DFT results

The reaction Hf(MeCp)2Me2 → Hf(MeCp)Me2* + MeCp* (Hf(MeCp)2Me2 = dimethylbis(methylcyclopentadienyl)hafnium) at a full inhibitor layer of acetic acid (bound by AcOH → C2H3O2* + ½ H2; 7.4 per nm²), less one molecule per cell, on clean W(110) surface (1.48 nm² cell) was studied in rev-vdW-DF2//r2SCAN+rVV10 (remark: not checked against measurements; a surface atom is drawn up, over an unknown barrier; from a constrained structure, not a true saddle; the inhibitors move aside, over an unknown barrier), where its E_TS relative to the separated reactants equals 6.49 eV.

Within RPBE//r2SCAN+rVV10, the reaction Ru(tmm)(CO)3 → Ru(tmm)(CO)2* + CO* (Ru(tmm)(CO)3 = tricarbonyl(trimethylenemethane)ruthenium) on clean Cu(110) surface (1.08 nm² cell) (remark: r2SCAN+rVV10 missed its lab check on barriers; a higher saddle may lie on the way) is found to have an E_TS relative to the separated reactants of 0.80 eV.

Within rev-vdW-DF2//r2SCAN+rVV10, the reaction O-H* + MoCl5 → O-MoCl4* + HCl at a full inhibitor layer of bis(dimethylamino)dimethylsilane (bound by SiMe2(NMe2)2 + H* → SiC4H12N* + C2H7N; 2.0 per nm²) on Mo native oxide, modeled as a-MoO3 with 4.1 OH/nm² (1.46 nm² cell) (remark: not checked against measurements; from a constrained structure, not a true saddle; its electronic state is in doubt; one patch of a glass that a learned potential made) is found to have an E_TS relative to the separated reactants of -0.09 eV and a transition-state energy difference between the inhibited and uninhibited surfaces (inhibited − uninhibited, each at its best site) of 0.12 eV.

Within HSE06-D3(BJ)//r2SCAN+rVV10, the reaction [C2H6N]* + MoO2Cl2 → Cl* + [C2H6N]MoO2Cl at a full inhibitor layer of (dimethylamino)trimethylsilane (bound by SiMe3(NMe2) + F* → C2H6N* + SiC3H9F; 2.5 per nm²) on amorphous HfO2 with 6.7 F per nm² (1.19 nm² cell) (remark: not checked against measurements; from a constrained structure, not a true saddle; one patch of a glass that a learned potential made; the slab has a lower form) is found to have an E_TS relative to the separated reactants of -0.16 eV and an activation barrier relative to the adsorbed state of 1.22 eV.

The reaction MoF6 → MoF5* + F* on TiN(111), with a full layer of NH in the places of the next N (0.93 nm² cell) was studied in rev-vdW-DF2//r2SCAN+rVV10 (remark: r2SCAN+rVV10 missed its lab check on barriers; a structure isn't fully relaxed), where its E_TS relative to the separated reactants equals -0.31 eV.

Within ωB97M-V//r2SCAN+rVV10, the reaction [C8H17O3P]H* + MoO2Cl2 → [C8H17O3P]MoO2Cl* + HCl at a full inhibitor layer of octylphosphonic acid (bound by OctPO3H2 + NH2* → PC8H18O3* + NH3; 4.3 per nm²), less one molecule per cell, on amorphous Si3N4 with surface densities of 4.3 NH2 and 4.3 NH per nm² (1.16 nm² cell) (remark: not checked against measurements; an unconfirmed saddle; its edge-sharing tetrahedra may be unusually reactive; one patch of a glass that a learned potential made; the reference layer relaxed to a lower form; the slab has a lower form) is found to have an E_TS relative to the separated reactants of -0.10 eV and an activation barrier relative to the adsorbed state of 0.49 eV.

Within rev-vdW-DF2//r2SCAN+rVV10, the reaction O-[C10H23Si]* + MoCl5 → O-MoCl4* + [C10H23Si]Cl at a full inhibitor layer of (dimethylamino)dimethyl(octyl)silane (bound by SiMe2(nOct)(NMe2) + H* → SiC10H23* + C2H7N; 2.8 per nm²) on amorphous SiO2 with 4.1 OH per 100 Å² of surface (1.45 nm² cell) (remark: not checked against measurements; one patch of a glass that a learned potential made; the slab has a lower form) is found to have an E_TS relative to the separated reactants of 1.76 eV, an activation barrier relative to the adsorbed state of 2.56 eV, an energy change of reaction from isolated reactants to adsorbed products of 0.80 eV and a ΔE_rxn (separated reactants → separated products) of 0.61 eV.

The reaction O-H* + HfCl4 → O-HfCl3* + HCl at a full inhibitor layer of trimethoxy(propyl)silane (bound by Si(nPr)(OMe)3 + H* → SiC5H13O2* + CH4O; 2.0 per nm²), less one molecule per cell, on a-WO3 with 4.1 OH/nm² (W native oxide model) (1.46 nm² cell) was studied in ωB97M-V//r2SCAN+rVV10 (remark: not checked against measurements; an unconfirmed saddle; one patch of a glass that a learned potential made), where its E_TS relative to the separated reactants equals -0.21 eV, its activation barrier relative to the adsorbed state equals 1.53 eV and its transition-state energy difference between the inhibited and uninhibited surfaces (inhibited − uninhibited, each at its best site) equals 0.51 eV.

The reaction RuCp2 → C10H9Ru* + H* (by C-H scission; RuCp2 = bis(cyclopentadienyl)ruthenium) on bare NiSi(010), in the setting Pnma, whose b is the shortest axis (1.13 nm² cell) was studied in RPBE//r2SCAN+rVV10 (remark: r2SCAN+rVV10 missed its lab check on barriers; a higher saddle may lie on the way; crowded by its periodic images; the slab has a lower form), where its E_TS relative to the separated reactants equals 1.60 eV.

The reaction Hf(NMe2)4 → Hf(NMe2)3* + NMe2* (Hf(NMe2)4 = tetrakis(dimethylamido)hafnium) at a full inhibitor layer of butanal (bound by butanal → C4H7O* + ½ H2; 5.4 per nm²) on clean Pt(111) surface (1.67 nm² cell) was studied in r2SCAN+rVV10 (remark: not checked against measurements; from a constrained structure, not a true saddle; the reference layer relaxed to a lower form), where its E_TS relative to the separated reactants equals 2.79 eV, its activation barrier relative to the adsorbed state equals 3.41 eV and its transition-state energy difference between the inhibited and uninhibited surfaces (inhibited − uninhibited, each at its best site) equals 6.17 eV.

The reaction Ru(C6H6)(chd) → C12H13Ru* + H* (by C-H scission, on the surface's metal atoms; Ru(C6H6)(chd) = (benzene)(1,3-cyclohexadiene)ruthenium) on bare cubic TaN(100), distorted (1.54 nm² cell) was studied in RPBE//r2SCAN+rVV10 (remark: r2SCAN+rVV10 missed its lab check on barriers; a higher saddle may lie on the way; a lower path may exist; a structure isn't fully relaxed; its electronic state is in doubt; the ideal slab's distortion is peculiar to this cell), where its E_TS relative to the separated reactants equals 1.06 eV.

Within r2SCAN+rVV10, the reaction MoOCl4 → MoOCl3* + Cl* (opening one of the surface's Si-Si bonds) on Si(100)-(2×1), with one H on each dimer atom (1.18 nm² cell) (remark: this method missed its lab check on barriers; a higher saddle may lie on the way; a spin crossing wasn't calculated; an unconfirmed saddle; its electronic state is in doubt; the path was followed in a higher electronic state) is found to have an E_TS relative to the separated reactants of 0.21 eV.

Within optB88-vdW//r2SCAN+rVV10, the reaction Ru(C5H5)* + H2 → RuH(C5H5)* + H* (with that H on an atom that held the fragment) on amorphous Ta2O5 with 4.7 OH per nm², carrying the product of O-H* + RuCp2 → O-Ru(C5H5)* + CpH (1.27 nm² cell) (remark: not checked against measurements; one patch of a glass that a learned potential made; the slab has a lower form) is found to have an E_TS relative to the separated reactants of 0.84 eV and an energy change of reaction from isolated reactants to adsorbed products of 0.06 eV.

The reaction MoCl5 → MoCl4* + Cl* at a full inhibitor layer of butanethiol (bound by BuSH → C4H9S* + ½ H2; 5.0 per nm²), less one molecule per cell, on 0.50 ML O/Mo(110) in the (2×1) phase (3-fold hollow sites) (1.82 nm² cell) was studied in r2SCAN+rVV10 (remark: not checked against measurements; an unconfirmed saddle; the reference layer relaxed to a lower form), where its E_TS relative to the separated reactants equals -1.52 eV.

The reaction [C4H9S]* + Ru(tmm)(CO)3 → [C4H9S]Ru(tmm)(CO)2* + CO (Ru(tmm)(CO)3 = tricarbonyl(trimethylenemethane)ruthenium) at a full inhibitor layer of butanethiol (bound by BuSH + OH* → C4H9S* + H2O; 5.7 per nm²), less one molecule per cell, on OH-covered wurtzite CoO(0001) (5.7 bridging OH/nm²) as a model for the native oxide on Co (1.40 nm² cell) was studied in optB88-vdW//r2SCAN+rVV10 (remark: not checked against measurements; from a constrained structure, not a true saddle; this method nearly closes the oxide's gap), where its E_TS relative to the separated reactants equals 3.68 eV and its activation barrier relative to the adsorbed state equals 4.33 eV.

The reaction Ru(tmm)(CO)3 → Ru(tmm)(CO)2* + CO* (Ru(tmm)(CO)3 = tricarbonyl(trimethylenemethane)ruthenium) at a full inhibitor layer of butanethiol (bound by BuSH → C4H9S* + H*; 2.5 per nm²), less one molecule per cell, on bare TiC(100) (1.21 nm² cell) was studied in rev-vdW-DF2//r2SCAN+rVV10 (remark: not checked against measurements), where its E_TS relative to the separated reactants equals -0.47 eV, its activation barrier relative to the adsorbed state equals 0.92 eV, its transition-state energy difference between the inhibited and uninhibited surfaces (inhibited − uninhibited, each at its best site) equals 0.00 eV and its energy change of reaction from isolated reactants to adsorbed products equals -0.45 eV.